Computed values

Formula  Symmetry  Functional  Remark  Result
ZnGeO3 ilmenite  -  LDA (VWN)  doubtful: it includes the strain energy of another functional's geometry  energy relative to the R3c structure -54.11 meV/atom
LaTiO2Te  P4/mmm  LAK  doubtful  largest spin moment on one atom 0.522 μB